Task: estimate the r2SCAN ΔSCF on r2SCAN+rVV10 geometries result for a surface Al atom (bonded to 6 Ni and 4 Al, and to F of the adsorbate; 0.1 Å above the adsorbate-free surface's top heavy atom; one of 2 alike) beside reacted F2 (split into 2 × F (on Al)) on clean NiAl(110) surface (coverage 1.08 per nm²) (remark: its lab check passed, but had no case like this; other products may be lower).
Answer: XPS chemical shift of Al 2p3/2 from the substrate component 0.51 eV, Al 2p3/2 core-level shift excluding final-state screening, relative to the same line of the substrate 0.68 eV and final-state contribution to the Al 2p3/2 core-level shift relative to the substrate peak -0.17 eV

Q: What does RPBE ΔSCF on r2SCAN+rVV10 geometries give for a surface Al atom (bonded to 6 Ru, and to 2 O of the adsorbate; 0.2 Å above the adsorbate-free surface's top heavy atom) beside reacted O2 (split into 2 × O (on Al and Ru)) on clean RuAl(110) surface (coverage 1.00 per nm²) (remark: its lab check passed, but had no case like this; other products may be lower)?
A: The XPS chemical shift of Al 2p3/2 from the substrate component is 0.80 eV.

Q: What does HSE06 ΔSCF on r2SCAN+rVV10 geometries give for a surface Al atom (bonded to 4 O, and to O of the adsorbate; 2.4 Å below the adsorbate-free surface's top heavy atom) beside reacted CO2 (turned into CHO3 (with OH from the slab, on Al)) on amorphous Al₂O₃ with 7.2 OH groups/nm² (coverage 0.90 per nm²) (remark: one small patch, and a learned potential made the glass; the surface is metastable, as it has a lower form; other products may be lower)?
A: The XPS chemical shift of Al 2p3/2 from the substrate component is 1.12 eV.

Task: estimate the PBEsol ΔSCF on r2SCAN+rVV10 geometries result for a surface Al atom (bonded to 3 N, and to N of the adsorbate; level with the adsorbate-free surface's top heavy atom) beside intact adsorbed NH3 on clean AlN(10-10) surface (coverage 1.08 per nm²) (remark: its lab check passed, but had no case like this).
Answer: XPS chemical shift of Al 2p3/2 from the substrate component 0.40 eV